Computed values

Compound  Symmetry  Functional  Result
BaCuScTe3  Cmcm  r2SCAN  mean atomic volume 30 A^3/atom
gamma-titanium aluminide (101) surface  P4/mmm  r2SCAN  specific surface energy 1.8 J/m2